Computed values

Task: estimate the HSE03 result for the (110) facet of TiIrCoAl [P4mm] (6.4-Å-thick slab).
Answer: density of states within about 0.2 eV of the Fermi level 0.482 states/eV per atom

Q: What does SCAN+rVV10 give for NaDySe2 [R-3m]?
A: The density of states within about 0.2 eV of the Fermi level is 0.764 states/eV per atom, the mean Fermi velocity is 0.821 10⁵ m/s, the spin polarisation near the Fermi level is -88.22 % and the largest spin moment on one atom is 4.834 μB.

Q: What does r²SCAN give for the (100) facet of Au2AgIn [I-4m2] (6.1-Å-thick slab)?
A: The density of states within about 0.2 eV of the Fermi level is 0.359 states/eV per atom.

Q: What does GGA-PBEsol give for the (100) facet of SrMg2PtIn [I4mm] (8.7-Å-thick slab)?
A: The density of states within about 0.2 eV of the Fermi level is 0.610 states/eV per atom.

Task: estimate the r²SCAN result for the (11-20) facet of Y2Ga2Se [R-3m] (4.1-Å-thick slab).
Answer: density of states within about 0.2 eV of the Fermi level 0.536 states/eV per atom

Task: estimate the HSE result for the (100) facet of Ni5Sn [Cmmm] (3.7-Å-thick slab).
Answer: density of states within about 0.2 eV of the Fermi level 0.262 states/eV per atom, spin polarisation near the Fermi level 32.04 % and largest spin moment on one atom 1.001 μB

Q: What does r2SCAN-L give for the (11-20) facet of Ag2Cu7 [R-3] (9.1-Å-thick slab) (remark: doubtful)?
A: The density of states within about 0.2 eV of the Fermi level is 0.326 states/eV per atom.

Q: What does r²SCAN give for the (11-20) surface of BaSrAu4 [P6/mmm] (7.1 Å film)?
A: The density of states within about 0.2 eV of the Fermi level is 0.307 states/eV per atom.

Task: estimate the r²SCAN result for the (101) surface of Sc5In4Ga [P4/mmm] (9.4 Å film) (remark: doubtful).
Answer: density of states within about 0.2 eV of the Fermi level 0.834 states/eV per atom

Task: estimate the optPBE-vdW result for the (0001) surface of Ir [P63/mmc] (6.6 Å film).
Answer: density of states within about 0.2 eV of the Fermi level 1.625 states/eV per atom

Q: What does GGA-PBEsol give for HfPTe [Immm]?
A: The density of states within about 0.2 eV of the Fermi level is 0.081 states/eV per atom, the shear modulus (Hill average) is 54.39 GPa, the Young's modulus (Hill average) is 134.0 GPa, the Poisson's ratio (Hill average) is 0.232, the longitudinal speed of sound in a polycrystal is 4.254 km/s and the transverse speed of sound in a polycrystal is 2.514 km/s.

Q: What does GGA-PBEsol give for the (110) facet of CrIrGa2 [Fm-3m] (4.3-Å-thick slab)?
A: The density of states within about 0.2 eV of the Fermi level is 0.678 states/eV per atom, the spin polarisation near the Fermi level is 17.91 % and the largest spin moment on one atom is 3.446 μB.